Calculated properties

GGA-PBEsol run on PbHgSeTe (space group Cm, #8) finished: density = 7.985 g/cm3, average nearest-neighbor distance = 2.778 angstrom, a-axis lattice constant = 7.564 angstrom, lattice parameter b = 4.391 angstrom, unit cell dimension c = 15.59 angstrom, angle β between the conventional lattice vectors a and c = 99.18 deg
r²SCAN run on Sr3Ca3Ga4As8 (space group C2) finished: calculated Eg = 1.04 eV